DFT results

1. ZnInGaO4 (R3m), La on In's site: r2SCAN with HSE06 band edges only stable charge 0.00 e
2. hydroxylated (101) face of α-cristobalite SiO2 with 4.9 OH nm⁻² present as single silanols, gain peak (mostly the O-H stretch of hydrogen-bonded OH bonded to Si; the higher in wavenumber of 2 such) in the infrared difference spectrum (after less before, reacting groups only, field normal to the surface, 20 cm-1 line width) of the step O-H* + Mo(NtBu)2(NMe2)2 → O-Mo(NtBu)2(NMe2)* + HNMe2, 1.6 nm² supercell: r2SCAN+rVV10 (remark: not checked against measurements; the product may have lower forms) infrared intensity gained (per cell, as that of one line of the same height) 18 km/mol